Computed values

Compound; System; Method; Intramolecular I–Si bond length of the adsorbed species [Å]; Intramolecular Si–H bond length of the adsorbed species [Å]
SiH₂I₂ adsorbate on Si-terminated NiSi₂(111) bearing 6.1 I atoms nm⁻²; A = 1.15 nm²; rev-vdW-DF2; 2.46; 1.49